Computed values

Within rev-vdW-DF2, Al(N(CH3)2)(EtCp) adsorbed on Al/Ni-terminated NiAl(110) is found to have a d(C–N) in the adsorbate of 1.48 Å.
SiF$_{3}$N(CH$_{3}$)$_{2}$ adsorbed on the (111) facet of CoSi$_{2}$ with Si as the terminating layer was studied in rev-vdW-DF2, where its d(C–N) in the adsorbate equals 1.48 Å, its d(N–Si) in the adsorbate equals 1.73 Å and its longest Si-F bond length in the adsorbate equals 1.59 Å.
Al(dmap)(CH3)2 adsorbed on Cu(111) (dmap: 1-dimethylamino-2-propoxide) was studied in rev-vdW-DF2, where its d(C–N) in the adsorbate equals 1.48 Å.